Computed values

tetragonal Hf2NbBi in P4/mmm was studied in rSCAN, where its density of states within about 0.2 eV of the Fermi energy equals 0.594 states/eV per atom and its average Fermi velocity equals 4.612 10⁵ m/s.
Within SCAN+rVV10, trigonal PtSn2S3Se3 in P3m1 is found to have a formation energy per atom of -0.45 eV per atom.